substrate-free ZrO2 film with a thickness of 2 cation layers, cut parallel to the (001) plane of the polar Pca21 crystal, polar axis: c, adsorbed H2O: 2 per face, cell area: 27 Å² by PBEsol on r²SCAN+rVV10 geometries (remark: not checked against measurements) -> E_rel of the parent crystal (reference: bulk monoclinic P21/c) 52.3 meV per cation
slab model of the tetragonal Hf0.5Zr0.5O2 (100) surface (P42/nmc, free-standing, 8 cation layers), indexing cell 3.6 × 3.6 × 5.2 Å, Hf–Zr alternating-plane order, faces terminated with 1 × (2 N in place of 3 O) each per 37 Å² cell by PBEsol on r²SCAN+rVV10 geometries (remark: not checked against measurements) -> E_rel of the parent crystal (reference: bulk monoclinic P21/c) 106.7 meV per cation
suspended 5-cation-layer-thick membrane cut parallel to the (011) plane of polar orthorhombic HfO2 (Pmn2_1), O exchanged for NH on both surfaces at 2 per 43 Å² each, indexed to lattice parameters 3.4, 5.1 and 3.8 Å by PBEsol on r²SCAN+rVV10 geometries (remark: not checked against measurements) -> E_rel of the parent crystal (reference: bulk monoclinic P21/c) 115.1 meV per cation